| Compound | Space group | Case | Functional | Remark | Result |
|---|---|---|---|---|---|
| AlCTiY2 | P4/mmm, no. 123 | - | PET-OMAD-S (machine-learned potential) | - | volume 19.7 Å³/atom |
| W2SeS2Te | Cm | +1% uniaxial strain along [001] | rVV10 | - | calculated lowest direct band-gap energy E_dir 0.561 eV |
| CaI6MgV | P312, no. 149 | (0001)-plane biaxial strain: +1% | HSE06+D3 | - | magnetic moment 0.33 Bohr magnetons per atom |
| PtTe5 | P2/m, no. 10 | [010]–[100] shear strain: +1.12% | PET-OMat-S (machine-learned potential) | - | lowest Γ-point phonon frequency excluding acoustic modes (imaginary reported as negative) 41.50 cm-1 |
| AlBa2O6Ru | Fm-3m, no. 225 | [110]–[001] shear strain: +1.5% | HSE12 | not the ground state | maximum site-projected spin moment 1.815 μB; strain-induced change in total energy 1.205 meV per atom; shear stress τ 2.129 GPa |
| Ba2LaO6Ru | R-3, no. 148 | uniaxial strain ∥ [0001]: +2% | HSE06 | not the ground state; without LO-TO splitting | maximum zone-center phonon frequency (no LO-TO splitting) 759 cm-1 |
| HfZrO | P3m1 | - | HSE06 | - | incompressibility 183 GPa |
| Ag2As2Ba | I4/mmm, no. 139 | fixed BaAg2Si2 cell | HSE06 | - | lowest Γ-point phonon frequency excluding acoustic modes (imaginary reported as negative) -67.36 cm-1 |
| Pb4Ta2O9 | P63/m | - | r2SCAN+rVV10 | doubtful | hole conductivity effective mass (directional harmonic mean) 1.113 m0 |
| Ga4Hf3Sb4Ti | I4mm, no. 107 | - | OFR2 | - | volume 20.3 Å³/atom |
| HfTaN | Cmmm | - | PET-OMAD-S (machine-learned potential) | - | incompressibility 227 GPa |
| zinc-blende BiIn | - | - | LDA | - | DOS within ~0.4 eV of EF 0.153 states/eV per atom |